Crystal; System; Functional; Remark; Result
a free-standing (100) film of 6 cation layers cut from monoclinic (P21/c) ZrO2; in-plane lattice relaxed, with areas as cut, bare; r²SCAN+rVV10; not checked against measurements; "effective coordination number in cation layer 1 from the surface, averaged over both faces 5.2; effective coordination number in cation layer 2 from the surface, averaged over both faces 6.7; effective coordination number in cation layer 3 from the surface, averaged over both faces 6.7"
free-standing HfO2(111) (rhombohedral R3 parent phase, thickness of 5 cation layers); indexed on a 5.1 × 5.1 × 5.1 Å cell, with 4 H2O taken up on each face per 44 Å² cell, faces named by its polarization as cut; r²SCAN+rVV10; "not checked against measurements; the film left that phase as it relaxed, and what it became depends on the search"; "effective CN in cation plane 1, counted from the surface toward which the polarization points 6.1; effective CN in cation plane 2, counted from the surface toward which the polarization points 6.1; effective CN in cation plane 3, counted from the surface toward which the polarization points 6.2; effective CN in cation plane 4, counted from the surface toward which the polarization points 6.2; effective CN in cation plane 5, counted from the surface toward which the polarization points 6.1"